{"compound": "Cu3P4S3I3", "space_group": "Pnma", "method": "r²SCAN+rVV10 shifted to the HSE06 gap", "computed absorption onset relative to the band gap [eV]": 0.35, "energy at which direct absorption first reaches 10 per micrometre [eV]": 3.44, "coefficient of direct absorption for 589 nm light [per μm]": 0.00, "ideal solar cell efficiency for a 0.5 μm thick absorber with direct absorption only [%]": 6.6}
{"compound": "SrAcVO4", "space_group": "I4mm", "method": "r²SCAN+U shifted to the HSE06 gap", "computed absorption onset relative to the band gap [eV]": 1.65, "energy at which direct absorption first reaches 10 per micrometre [eV]": 4.61, "coefficient of direct absorption for 589 nm light [per μm]": 0.00, "ideal solar cell efficiency for a 0.5 μm thick absorber with direct absorption only [%]": 1.4}